Calculated properties

When V_Nb[0] in NbWCr₂ [P4/mmm] (32-site supercell, all Δμ = 0 relative to the elemental phases) is calculated with PBEsol, the defect formation energy is 4.64 eV. When V_N[0] (site 2 of 5) in ZrTi₃NbN₅ [R3m] (40-site supercell, all Δμ = 0 relative to the elemental phases) is calculated with r2SCAN, the defect formation energy is 3.01 eV. When V_S[0] in Ga₂S₂Se [I4₁md] (40-site supercell, all Δμ = 0 relative to the elemental phases) is calculated with PBEsol, the defect formation energy is 2.21 eV. We ran r2SCAN+SOC on Cᵢ[0] in LaPt₄Ge₁₂ [Im3̄] (34-site supercell, all Δμ = 0 relative to the elemental phases) (remark: doubtful: it includes the strain energy of another functional's geometry) and found that its defect formation energy is 2.42 eV. When a neutral As-on-In antisite (next to 4 P) in In4GaP4As [I-4m2] (30-atom cell, from the pure elements) is calculated with PET-OMat-S (machine-learned potential), the defect formation energy is 1.71 eV. We ran rVV10 on Arᵢ[0] in AlAsSe₃ [C2/m] (30-site supercell, all Δμ = 0 relative to the elemental phases) and found that its defect formation energy is 0.59 eV. When a neutral Mo vacancy (site 1 of 2) in WTiMo2S8 [Pmm2] (24-atom cell, from the pure elements) is calculated with vdW-DF-cx (remark: doubtful: it includes the strain energy of another functional's geometry), the defect formation energy is 6.65 eV. We ran MACE-MPA-0 (machine-learned potential) on V_Zn[0] (site 3 of 6) in CdZn₆Se₇ [R3m] (42-site supercell, all Δμ = 0 relative to the elemental phases) and found that its defect formation energy is 2.64 eV. When V_Ag[0] in BaLa₃Ag₄ [P4/mmm] (32-site supercell, all Δμ = 0 relative to the elemental phases) is calculated with r2SCAN, the defect formation energy is 0.95 eV. We ran PBEsol on a neutral Li interstitial in Ga3AlN2As2 [Pm] (32-atom cell, from the pure elements) (remark: doubtful: a reported test of magnetic order or of stability may not show what is said of it) and found that its defect formation energy is -0.68 eV. When V_Y[0] (next to 3 As, 2 P and 1 S) in Y₈As₄P₃S [R3̄m] (32-site supercell, all Δμ = 0 relative to the elemental phases) is calculated with HSE06 (remark: doubtful: it includes the strain energy of another functional's geometry), the defect formation energy is 6.01 eV. When a neutral Y vacancy (site 2 of 3) in Y6RuI10 [P-1] (34-atom cell, from the pure elements) is calculated with MACE-MPA-0 (machine-learned potential), the defect formation energy is 1.82 eV. When a neutral Pb vacancy in PbSnS2 [P-1] (32-atom cell, from the pure elements) is calculated with vdW-DF2 (remark: doubtful: it includes the strain energy of another functional's geometry), the defect formation energy is 1.69 eV. We ran r2SCAN on a neutral Ta vacancy in Ta2PdC [R-3m] (28-atom cell, from the pure elements) and found that its defect formation energy is 2.99 eV. When a neutral Se-on-Ga antisite (site 6 of 7) in Ga7AlTe4Se4 [P3m1] (48-atom cell, from the pure elements) is calculated with MACE-MPA-0+D3(BJ) (machine-learned potential), the defect formation energy is 1.67 eV. When a neutral Ge vacancy in Hf4GeSi [I422] (24-atom cell, from the pure elements) is calculated with r2SCAN, the defect formation energy is 3.63 eV. When Sb_Se[0] (site 1 of 2) in Y₆Ge₂SbSe₃ [P1̄] (36-site supercell, all Δμ = 0 relative to the elemental phases) is calculated with rMS-RPBEl (remark: doubtful: it includes the strain energy of another functional's geometry), the defect formation energy is 1.62 eV. When V_S[0] (site 6 of 7) in a sheet of Nb₂Mo₃S₇Se₃ (30-site supercell, all Δμ = 0 relative to the elemental phases) is calculated with PET-OMAD-S (machine-learned potential), the defect formation energy is 2.89 eV. When Hf_Ru[0] in Hf₂RuGe₂ [P4/mbm] (30-site supercell, all Δμ = 0 relative to the elemental phases) is calculated with SevenNet-0 (machine-learned potential), the defect formation energy is 0.51 eV. We ran HSE06 on Laᵢ[0] in LaTa₃O₉ [Pnma] (52-site supercell, all Δμ = 0 relative to the elemental phases) (remark: doubtful: it includes the strain energy of another functional's geometry) and found that its defect formation energy is 0.87 eV. We ran r2SCAN+D4 on Alᵢ[0] in Ga₆AlAsSb₆ [Imm2] (28-site supercell, all Δμ = 0 relative to the elemental phases) (remark: doubtful: it includes the strain energy of another functional's geometry) and found that its defect formation energy is 2.68 eV. When a neutral Ge vacancy (site 2 of 2) in Ge2HfTiO6 [R3m] (40-atom cell, from the pure elements) is calculated with optB86b-vdW (remark: doubtful: it includes the strain energy of another functional's geometry), the defect formation energy is 1.97 eV. We ran MS-PBEl on Snᵢ[0] in SnGe₅Se₃Te₃ [Cm] (36-site supercell, all Δμ = 0 relative to the elemental phases) (remark: doubtful: it includes the strain energy of another functional's geometry) and found that its defect formation energy is 1.56 eV. We ran MS1 on a neutral Ni vacancy in UNi4Zn [F-43m] (24-atom cell, from the pure elements) (remark: doubtful: it includes the strain energy of another functional's geometry) and found that its defect formation energy is 1.55 eV.